DFT results

r2SCAN+rVV10 with HSE06 band edges run on P4/nmm BiOF(001)/F-43m SiGe(110) stack (remark: this method missed its lab check) finished: ΔEc (BiOF relative to SiGe) = -0.87 eV
r²SCAN run on NaAuSe2 [P21/c] finished: principal EFG component Vzz at the Au site = 20.6 ×10²¹ V/m², gold electric field gradient (EFG) asymmetry parameter = 0.22
HSE06 + spin-orbit coupling run on BaSr3Si2 [Pmc21], p-type conduction finished: (S²σ/τ)_max at T = 600 K = 13 ×10¹⁰ W/(m K² s), (S²σ/τ)_max at T = 900 K = 21 ×10¹⁰ W/(m K² s)
r²SCAN run on YTiIrO6 [C2/c] finished: principal EFG component Vzz at the Ir site = 13.6 ×10²¹ V/m², iridium electric field gradient (EFG) asymmetry parameter = 0.32, magnitude of e²qQ/h at the Ir site = 269 MHz, highest pure quadrupole resonance frequency of iridium = 137 MHz
r2SCAN+rVV10 run on Ba4Ga2O [P21/m] finished: E_hull = 83 meV/atom, energy of cohesion = 3.58 eV per atom, electronic DOS g(EF) = 0.66 per eV per atom, bare Sommerfeld coefficient = 10.92 mJ/(mol K²)
r2SCAN + spin-orbit coupling run on Nb2Mn3Co [P63/mmc] finished: μ_orb of Mn (spins ∥ c) = 0.005 Bohr magnetons, m_orb(Mn) for M ∥ [120] = 0.006 Bohr magnetons
r²SCAN run on La4CoIr [Cmmm], Mössbauer signal from 193Ir nuclei finished: Ir quadrupole splitting = -3.03 mm/s, principal EFG component Vzz at the Ir site = -19.0 ×10²¹ V/m², iridium electric field gradient (EFG) asymmetry parameter = 0.44
r2SCAN+rVV10 run on La3AuO [Cmcm] finished: net spin moment = 0.0 μB per atom
r²SCAN run on BaOs2O6 [P-31m] finished: magnitude of e²qQ/h at the Os site = 313 MHz, highest pure quadrupole resonance frequency of osmium = 157 MHz
r2SCAN + spin-orbit coupling run on Nb3TeCl7 [P-3m1] (remark: The undoped crystal's own electrons and holes change the coefficient by 10 μV/K or more up to 10¹⁸ per cm³ at 600 K and up to 10²⁰ at 900 K, and the second set's often at heavier doping and lower temperature too. Those values, of which some even have their sign reversed, hang on the gap, and on giving electrons and holes the same relaxation time. r2SCAN usually makes a gap too narrow. HSE06 gives these bands a gap of 1.57 eV; The holes are so heavy that they may hop rather than move in bands, which the calculation assumes) finished: Sc (undoped, 900 K) = -90 μV K⁻¹
r2SCAN+U run on CoSeO4·H2O [C2/c], at 300 K finished: percent of heat-carrying phonon scattering due to four-phonon processes = 12, percentage of κ_lat carried by phonon coherences = 9
r²SCAN run on β-gallium oxide [C2/m], complex of substitutional Hf on the Ga site and an O vacancy (remark: Hf_Ga–v_O(+3) is lower with its parts further apart) finished: (+3/+1) level relative to the valence band maximum = 1.53 eV
r2SCAN+U+rVV10 run on Tl2NiI2Cl2 [Fmmm] finished: principal EFG component Vzz at the I site = 25.8 ×10²¹ V/m², iodine electric field gradient (EFG) asymmetry parameter = 0.01, magnitude of e²qQ/h at the I site = 428 MHz, highest pure quadrupole resonance frequency of iodine = 129 MHz, principal EFG component Vzz at the Cl site = 8.75 ×10²¹ V/m², chlorine electric field gradient (EFG) asymmetry parameter = 0.50
r²SCAN run on TaNb2Ir [P42/mmc], Mössbauer signal from 193Ir nuclei finished: Ir quadrupole splitting = -0.65 mm/s, principal EFG component Vzz at the Ir site = -4.04 ×10²¹ V/m², iridium electric field gradient (EFG) asymmetry parameter = 0.52
HSE06 + spin-orbit coupling run on AlGaN (50% Al)/In0.25Al0.6875Ga0.0625N interface, coherently strained to (0001)-oriented GaN (remark: the electron barrier from the first layer into the second missed its lab check) finished: ΔEc (In0.25Al0.6875Ga0.0625N relative to Al0.5Ga0.5N) = -0.630 eV
r2SCAN+rVV10 run on F-43m GaSb(110) covered by Ia-3d Y3Al5O12(110) finished: work of separation W_sep = 0.76 J m-2, interface dipole Δ = -0.64 eV
r²SCAN run on Rb2N2F [C2/m] finished: E_hull = 27 meV/atom
r2SCAN + spin-orbit coupling run on Hf2Ni3Rh3 [Pmmm] finished: magnetic anisotropy energy density = 0.15 MJ/m³, magnetocrystalline anisotropy (MCA) = 0.026 meV per magnetic atom
r2SCAN with HSE06 band edges run on beta-antimony trioxide, substitutional Fe on the Sb site, optimal growth conditions for forming the defect (remark: further charges may be stable) finished: energy of formation for net charge +1 with the electron chemical potential at the VBM = 0.91 eV, energy of formation for net charge 0 with the electron chemical potential at the VBM = 1.50 eV
r²SCAN run on CaIr4B4 [P42/nmc] finished: principal EFG component Vzz at the Ir site = 10.5 ×10²¹ V/m², iridium electric field gradient (EFG) asymmetry parameter = 0.75
r2SCAN + spin-orbit coupling run on CuAuTeSe3 [P21/m], conduction-band electrons (remark: The undoped crystal's own electrons and holes change the coefficient by 10 μV/K or more up to 10¹⁹ per cm³ at 300 K, up to 10²⁰ at 600 K and up to 10²⁰ at 900 K, and the second set's often at heavier doping and lower temperature too. Those values hang on the gap, and on giving electrons and holes the same relaxation time. r2SCAN usually makes a gap too narrow. HSE06 gives these bands a gap of 0.37 eV) finished: maximum PF/τ at 600 K with a Seebeck coefficient of at least 100 μV/K in magnitude = 9.9 ×10¹⁰ W/(m K² s), maximum PF/τ at 900 K with a Seebeck coefficient of at least 100 μV/K in magnitude = 20 ×10¹⁰ W/(m K² s)
r²SCAN run on RaFeN3 [Cmcm] finished: TN = 1030 K
r2SCAN + spin-orbit coupling run on CoIr6Pt [C2/m] finished: orbital magnetic moment of cobalt with spins along [1 0 −0.02] = 0.047 Bohr magnetons, μ_orb of Co (spins ∥ b) = 0.070 Bohr magnetons
r2SCAN + spin-orbit coupling run on FeNi12Ge3 [P4/mmm] finished: magnetic anisotropy energy density = -0.096 MJ/m³, magnetocrystalline anisotropy (MCA) = -0.018 meV per magnetic atom
r2SCAN+rVV10 run on CsSrBi [P4/nmm] finished: calculated E_gap = 1.3 eV
r²SCAN run on Ho2SbO2 [I4/mmm] finished: luminous transmittance of a 10 nm thick film = 85 %
r2SCAN with HSE06 band edges run on pabstite (BaSnSi3O9), substitutional Cr on the Sn site, optimal growth conditions for forming the defect finished: energy of formation for net charge +2 with the electron chemical potential at the VBM = -0.78 eV, energy of formation for net charge +1 with the electron chemical potential at the VBM = -0.40 eV, energy of formation for net charge 0 with the electron chemical potential at the VBM = 0.82 eV
HSE06 + spin-orbit coupling run on Lu2O2(O2) [C2/m], p-type conduction finished: Seebeck coefficient at 900 K and a carrier concentration of 1e+18 cm⁻³ = 820 μV K⁻¹, Seebeck coefficient at 900 K and a carrier concentration of 1e+19 cm⁻³ = 622 μV K⁻¹, Seebeck coefficient at 900 K and a carrier concentration of 1e+20 cm⁻³ = 424 μV K⁻¹, Seebeck coefficient at 900 K and a carrier concentration of 1e+21 cm⁻³ = 238 μV K⁻¹
r2SCAN + spin-orbit coupling run on MgVP2O7 [P-1] finished: orbital magnetic moment of vanadium with spins along [0.20 1 −0.75] = -0.030 Bohr magnetons, orbital magnetic moment of vanadium with spins along [1 0.12 0.55] = -0.029 Bohr magnetons
r2SCAN+rVV10 run on Pa-3 FeS2(100) covered by I41md NbP(001) (remark: this method failed a lab check: work of separation) finished: work of separation W_sep = 1.65 J m-2
r²SCAN run on CeIr2B2C [I4/mmm] finished: magnitude of e²qQ/h at the B site = 1.14 MHz, highest pure quadrupole resonance frequency of boron = 0.568 MHz, principal EFG component Vzz at the C site = -2.57 ×10²¹ V/m², carbon electric field gradient (EFG) asymmetry parameter = 0.03
r²SCAN run on Y6IrAg5 [Cmmm], Mössbauer signal from 193Ir nuclei finished: Ir quadrupole splitting = -0.48 mm/s, principal EFG component Vzz at the Ir site = -3.13 ×10²¹ V/m², iridium electric field gradient (EFG) asymmetry parameter = 0.07